When the elementary step C2H2_ad → 2 CH_ad on Ru(0001) with an O precoverage of 3.9 × 10¹⁴ atoms/cm² (simulation cell of 1.02 nm² in the surface plane) is calculated with optB88-vdW//rev-vdW-DF2 (remark: the same calculation in rev-vdW-DF2 missed its lab check on clean surfaces' barriers; any barrier to entering the layer is left out), the apparent activation energy relative to the gas-phase reactant is -1.60 eV.